{"formula": "Cmc21 HfGeTe4(010)/Pa-3 FeS2(100)", "xc": "r2SCAN+rVV10", "work of separation W_sep [J/m²]": 0.426, "shortest interatomic distance across the interface [Å]": 2.64, "potential step due to the interface dipole [eV]": -0.426}
{"formula": "Sc3Hf5N8", "sg": "R-3m, No. 166", "xc": "r2SCAN", "bulk modulus B [GPa]": 254}
{"formula": "CdCl2/HfSe2 heterobilayer", "xc": "HSE06 with r2SCAN's spin-orbit shift", "theoretical Eg(HfSe2) [eV]": 1.13, "theoretical Eg(CdCl2) [eV]": 5.39}
{"formula": "Fm-3m HfC(100) on Pnma SnS(100)", "xc": "r2SCAN+rVV10", "remark": "this method failed a lab check: work of separation", "work of separation W_sep [J/m²]": 0.611}